Simulation summary

Calculations on Ag2Cr3SbS8 in R-3m, #166 with r2SCAN yield a rate of change of the band gap with pressure of 5.5 meV/GPa, a theoretical derivative of the band gap with respect to ln V of -0.45 eV, a theoretical aV (lowest direct gap) of -0.45 eV, a d ln M/d ln V of 0.50 and a hydrostatic bulk modulus of 82.9 GPa.
With r2SCAN, we obtain for NbFe2Ir in P4/mmm, #123 a largest sphere-integrated spin magnetic moment of 2.46 μB, a splitting between spin-up and spin-down bands averaged over the top 1 eV of filled states of 0.324 eV, a mean spin splitting ⟨ΔEs⟩ of the empty bands (lowest 1 eV) of 0.28 eV, a highest degree of spin polarisation of an electric current of 5 % and an energy of the most stable non-altermagnetic spin configuration with respect to the most stable altermagnetic one of 29 meV per magnetic atom.
Calculations on LiMnHfS4 in Imma with r²SCAN shifted to the HSE06 gap yield a RI at 589 nm (along a) of 2.57, a refractive index along the b axis at 589 nm of 2.54 and a refractive index n in the crystallographic c direction at λ = 589 nm of 1.99.
With r²SCAN+rVV10, we obtain for CdZn3Se4 in Amm2 an energy offset between the first and second valence bands of 0.00 eV.
With r2SCAN, we obtain for Zn3Al2Se6 in R3, #146 a hole effective mass in the ab plane of 3.4 m_e and a m*h,∥c of 0.45 m_e.
Calculations on C12H12Ag2CoN8 in P-42_1c, #114 with r²SCAN+rVV10 yield a saturation magnetisation μ_0M_s of 0.092 T.
Calculations on CoPd2O6 in P-31m, #162 with r²SCAN+U+rVV10 yield a rate of change of the band gap with pressure of -39.6 meV/GPa, a theoretical derivative of the band gap with respect to ln V of 1.83 eV, a theoretical aV (lowest direct gap) of 1.89 eV, a d ln M/d ln V of 0.44 and a hydrostatic bulk modulus of 46.3 GPa.
With HSE06, we obtain for CsV2Cl6 in C2/m, #12 a theoretical smallest direct band-gap energy Eg,dir of 1.06 eV.
Calculations on Li2Pb3PuS6 in C2/m with r2SCAN yield a formation energy per atom of -1.15 eV atom⁻¹.
With r2SCAN, we obtain for GdTi6Sn4 in R-3m, #166 a g(EF) of 0.58 per eV per atom.
With r2SCAN, we obtain for Am2Hf2O7 in Fd-3m a conduction-band density-of-states effective mass of 4.6 m_e, a NC (300 K) of 2.5e+20 per cm³, a CB1–CB2 separation within the CBM spin channel of 0.05 eV, an energy separation to the opposite-spin conduction band minimum of 1.63 eV, a hole effective mass of 5.4 m_e and a m*_DOS,h of 8.2 m_e.
With r2SCAN, we obtain for Hf3Mo3As2P in P-62m, #189 an average net Bader charge per Hf atom of 1.53 e, an average net Bader charge per Mo atom of -0.09 e, an average net Bader charge per As atom of -1.49 e and an average net Bader charge per P atom of -1.34 e.
Calculations on Ba2Ag2CoO2Se2 in I4/mmm with r2SCAN yield a D_calc of 6.84 g/cm^3.
Calculations on CaTa2O6 in P42/mnm with r²SCAN shifted to the HSE06 gap yield a lowest photon energy with direct absorption coefficient α_dir ≥ 1 μm⁻¹ of 4.63 eV, a theoretical blueshift of the absorption onset from the bandgap of 0.47 eV, a lowest photon energy with direct absorption coefficient α_dir ≥ 10 μm⁻¹ of 5.00 eV, a direct optical absorption coefficient α at λ = 589 nm of 0.00 per μm and a theoretical maximum power conversion efficiency of a 0.5 μm thick solar cell from direct absorption of 0.0 %.
With r2SCAN, we obtain for ScNiSn2 in Cmcm, #63 a CIELAB lightness L* of 77, an a* value of 0.00, a b* value of -2 and a CIELAB chroma C* of 2.
With r2SCAN, we obtain for CaAg2 in P6/mmm a T_vis of a 10 nm film of 34 %, a width of the photon-energy range with hyperbolic dispersion of 0.27 eV and an average interband ε₂ between 800 and 2500 nm of 13.
Calculations on Sr3Zn2Si4 in C2/m, #12 with r2SCAN yield an elastic stiffness constant C44 of 54.1 GPa, an elastic stiffness constant C55 of 51.1 GPa, an elastic stiffness constant C66 of 49.3 GPa, an elastic stiffness constant C15 of -10.1 GPa, an elastic stiffness constant C25 of -5.4 GPa and an elastic stiffness constant C35 of -17.4 GPa.
Calculations on C4H11AuBIN2 in P-1 with r²SCAN+rVV10 yield a B/G of 2.08, a longitudinal sound velocity of 2.53 km s⁻¹, a vt of 1.37 km s⁻¹, a Debye velocity of 1.53 km s⁻¹, a Debye characteristic temperature of 202 K and a minimum lattice contribution to the thermal conductivity of 0.58 W/(m K).
With r2SCAN, we obtain for LaVGe in P4/nmm, #129 a largest sphere-integrated spin magnetic moment of 1.66 μB.
With r2SCAN, we obtain for Na2AuH5 in I4mm, #107 a r2SCAN gap without SOC of 1.18 eV.
Calculations on Pr2InGe2 in P4/mbm, #127 with r2SCAN yield a Ge 4s orbital occupancy per atom of 1.3, a band center ε_4s − EF of occupied Ge states of -8.55 eV, a Ge 4p orbital occupancy per atom of 2.8 and a band center ε_4p − EF of occupied Ge states of -2.59 eV.
With r²SCAN+U, we obtain for Fe3CrV4O16 in C2, #5 a theoretical smallest direct band-gap energy Eg,dir of 2.12 eV.
With r2SCAN, we obtain for La2CoGa in Cmcm, #63 a formation energy per atom of -0.24 eV atom⁻¹.
Calculations on La2PtSe in P6_3/mmc, #194 with r²SCAN+rVV10 yield a dNN(La–Pt) of 2.95 Å and a dNN(La–Se) of 3.18 Å.